We ran transition-state theory on optB88-vdW//r²SCAN+rVV10 on MoO2Cl2 adsorbed on a full inhibitor layer of diethyl sulfide (bound by Et2S → C2H5S* + C2H5*; 2.2 per nm²) on bare (100) face of TiN (10 Pa gas pressure, 1.78 nm² cell) (remark: not checked against measurements; with estimated vibrations) and found that its log10 of the equilibrium fractional coverage by the intact molecule, ignoring reactions (400 °C) is 0.0. When isopropoxodimethylaluminium adsorbed on a full inhibitor layer of bis(dimethylamino)dimethylsilane (bound by SiMe2(NMe2)2 → SiC6H17N2* + ½ H2; 1.9 per nm²) on bare Ru(0001) (1.57 nm² cell, gas at 10 Pa) is calculated with transition-state theory on optB88-vdW//r²SCAN+rVV10 (remark: not checked against measurements; with estimated vibrations), the log10 of the equilibrium fractional coverage by the intact molecule, ignoring reactions (250 °C) is -3.1.